Simulation summary

compound; case; functional; remark; energy of the segregated solute minus that of the solute on an interstitial site in bulk Ru [eV]
H at the symmetric [1-210] tilt grain boundary with (10-12) boundary plane in hcp Ru; lowest-energy interstitial site, one solute atom per 0.69 nm²; r²SCAN; this method missed its lab check; -0.09